Simulation summary

α-cristobalite SiO2(101) with 4.9 F atoms per nm², ligand transfer F* + CH3COOH → CH3COO* + HF, which hands CH3COO to a top Si atom (originally bonded to 3 O and 1 F), cell area 1.63 nm² / r2SCAN+rVV10 (remark: not checked against measurements) / binding energy of the reactant on the surface before reaction (negative if bound): -0.54 eV / overall reaction energy, separated reactants to separated products: 0.50 eV / E(adsorbed products) − E(separated reactants): -0.07 eV / product desorption energy: 0.57 eV
hydroxylated α-Al2O3(0001) slab carrying 15.3 bridging OH groups per square nanometre, reaction O-H* + Sn(iPr)(NMe2)3 → O-Sn(iPr)(NMe2)2* + HNMe2 (first ligand exchange), simulation cell of area 1.37 nm² / rev-vdW-DF2//r2SCAN+rVV10 (remark: not checked against measurements) / reactant Ead (negative for exothermic adsorption): -1.19 eV / overall reaction energy ΔE (isolated reactants → isolated products): -1.12 eV / final-state energy with the by-product desorbed, referenced to the isolated reactants (best site found): -1.30 eV / energy change on going from infinitely separated reactants to surface-bound products, before any desorb: -0.60 eV
Si(110):H (1 H per top Si), etch step (*Si)(*SiH)SiCl2 + HCl(g) → (*Si)SiCl3 + *SiH2 (HCl breaking the Si-Si chain bond; once the site has reacted with 1 HCl), in-plane cell area of 1.25 nm² / HSE06-D3(BJ)//r2SCAN+rVV10 with a ωB97M-V cluster correction (remark: not checked against measurements) / initial-state adsorption energy Ead (negative for binding): -0.22 eV
β-Si3N4(0001) with 6.0 F and 6.0 NH per nm², etch step (*N)SiF3 + HF(g) → *NH + SiF4(g) (HF breaking the last Si-N back bond; once the site has reacted with 2 HF), 1.50 nm² cell / rev-vdW-DF2//r2SCAN+rVV10 (remark: not checked against measurements) / initial-state adsorption energy Ead (negative for binding): -0.30 eV / overall reaction energy (isolated reactants to isolated products): -0.79 eV / final-state energy relative to the separated reactants (products still adsorbed): -0.99 eV / desorption energy of the gas-phase product: 0.20 eV
Ge(110) surface covered with adsorbed hydrogen, reaction GaCH3(g) + H* → GaH(CH3)* (insertion in a surface bond) at a surface Ge atom, surface supercell of 1.36 nm² / r2SCAN+rVV10 (remark: not checked against measurements) / pre-reaction adsorption energy, negative when bound: -0.39 eV / E(product) − E(separated reactants): -1.58 eV
clean GaAs(001)-β2(2×4), reaction CCl4(g) → CCl3* + Cl* (dissociative adsorption; CCl3 goes to the As atom and Cl to the Ga atom) at a threefold atom at the trench's edge and the dimer atom that it bears (bare Ga and bare As), 2.55 nm² cell / RPBE//r2SCAN+rVV10 (remark: not checked against measurements; a carrier lies partly on the slab's underside) / pre-reaction adsorption energy, negative when bound: 0.28 eV / E(product) − E(separated reactants): -1.12 eV